{"compound": "tetragonal Zn2HgTe3", "space_group": "I-4m2", "method": "PET-MAD-S 1.6 (machine-learned potential)", "lowest ω_opt(Γ) (< 0 if imaginary) [1/cm]": 32.58}
{"compound": "Pu2Pd2In", "space_group": "P4/mbm", "system": "(100) surface, 3.7 Å film", "method": "r²SCAN", "remark": "not the ground state", "average DOS within approximately ±0.2 eV of the Fermi level [states/eV per atom]": 1.004, "spin polarisation near the Fermi level [%]": 48.29, "largest local magnetic moment (spin contribution) [Bohr magnetons]": 5.426}